With r2SCAN+rVV10, we obtain for the band of the O-H stretch of weakly hydrogen-bonded OH bonded to Si (the lower in wavenumber of 2 such; 2 modes per cell) at the reacting site before the step O-SiMe3* + Sn(NMe2)4 → O-Sn(NMe2)3* + SiMe3(NMe2) (earlier: SiMe3(NMe2) binds at O-H and loses NMe2 as HNMe2) on (101) surface of α-cristobalite SiO2 with 4.9 Q³ silanols/nm² (1.6 nm² surface cell) (remark: such values missed their lab check in r2SCAN+rVV10) an intensity-weighted centroid of the harmonic frequencies of 3696 cm-1 and a ν̃_harm with H replaced by ²H of 2691 cm-1.